First-principles data

Task: estimate the r²SCAN result for Hf3FeGe3 (space group C2/m).
Answer: magnetic moment 0.00 μB/atom

Task: estimate the r²SCAN result for TiMn8Ni9Al18 (space group C2/m).
Answer: magnetic moment 0.62 μB/atom

Q: What does r2SCAN+rVV10 give for CdZr(AsO4)2 (space group I-4m2)?
A: The magnetic moment is 0.00 μB/atom.

Q: What does optB86b-vdW give for ZnGaAsS (space group R3m)?
A: The magnetic moment is 0.00 μB/atom.

Task: estimate the optB86b-vdW result for Ba2PtGa (space group R3m).
Answer: magnetic moment 0.00 μB/atom

Task: estimate the GGA-PBEsol result for Sc3Ni2Si3 (space group Cmcm).
Answer: magnetic moment 0.00 μB/atom

Task: estimate the r²SCAN result for Mn4Rh3Ga2 (space group P-1).
Answer: magnetic moment 0.00 μB/atom

Q: What does r²SCAN give for SrY2S4 (space group Pnma)?
A: The magnetic moment is 0.00 μB/atom.

Q: What does r2SCAN+rVV10 give for Ba2CdS3 (space group Pnma)?
A: The magnetic moment is 0.00 μB/atom.

Task: estimate the r²SCAN result for CaVO2 (space group R-3m).
Answer: magnetic moment 0.00 μB/atom

Task: estimate the r²SCAN result for La2Pd4Al3 (space group C2/m).
Answer: magnetic moment 0.00 μB/atom

Task: estimate the r²SCAN result for Li2AlBO4 (space group I-4).
Answer: magnetic moment 0.00 μB/atom